Calculated properties

Task: estimate the r2SCAN+rVV10 result for Li2Zn2GaSb in Pm (ε_biax = -1.2% in the (001) plane).
Answer: density of states within about 0.4 eV of the Fermi level 0.151 states/eV per atom

Q: What does GFN1-xTB (tight binding) give for GeSi2 in P3m1 (-1% uniaxial strain along [0001])?
A: The mean electron effective mass is 0.32 electron masses.

Q: What does PBE give for Fe2OTe in P21/m?
A: The density is 6.060 g/cm³, the mean distance to the nearest neighbour is 2.095 Å, the lattice constant a is 6.142 Å, the lattice constant b is 3.537 Å, the lattice constant c is 6.798 Å and the β of the conventional cell is 108.7 °.

Task: estimate the PBE result for Na7LiB4O10 in P1 (-2% biaxial strain in the (001) plane).
Answer: longest distance from Li to its first shell of neighbours 2.217 Å and strain normal to the (001) plane 1.942 %

Task: estimate the PBE result for FeCoB2 in Pmc21.
Answer: volume 8 Å³ per atom

Task: estimate the rev-vdW-DF2 result for Mn2P2S3Se3 in R3.
Answer: net magnetic moment 0.0 μB per atom

In experiments on Mg0.5Zn0.5O (alloy), the band gap is 4.5 eV (film).
Task: estimate the r2SCAN result for MgZnO2 in P3m1.
Answer: computed band gap 2.3 eV

Task: estimate the r2SCAN result for TlAuNP in R3m (at 3 GPa).
Answer: volume 19 Å³ per atom

Task: estimate the PBE result for Ge3SnTe4 in P4/mmm.
Answer: volume 29 Å³ per atom

Task: estimate the PBE result for a free-standing 2D crystal of Ga2SeTe2 (constrained to the Sb2SeTe2 lattice).
Answer: mean distance to the nearest neighbour 2.816 Å, height between the outermost atoms 6.072 Å and mean distance from the Ga site to its 6 nearest neighbours 2.881 Å

Task: estimate the r2SCAN result for TiNbGe4 in Amm2.
Answer: density of states within about 0.2 eV of the Fermi level 0.522 states/eV per atom

Task: estimate the PBE result for cubic LaAlO3 in Pm-3m (+4.5% biaxial strain in the (111) plane) (remark: doubtful).
Answer: hole mass (harmonic mean over directions) 0.968 m_e

Task: estimate the PBEsol result for Mg2Zn3O5 in Cm.
Answer: mean electron effective mass 0.24 electron masses

In the lab, TiAl3 (γ, I4/mmm) shows a formation enthalpy of -0.3687 eV/atom.
Task: estimate the PBEsol result for D023 TiAl3.
Answer: formation energy -0.4 eV per atom

Q: What does PBE give for Ge4Sn in I-4m2?
A: The formation energy is 0.0 eV per atom.

Q: What does rigid-ion Morse (force field) give for GeZr2O6 in C222?
A: The lowest optical phonon at the zone centre (negative if imaginary) is 21.03 cm⁻¹.